A (11-20)-oriented surface of CoRu4Mo [P-6m2] (4.0-Å-thick slab) was studied in r2SCAN+rVV10, where its calculated band gap equals 0.00 eV.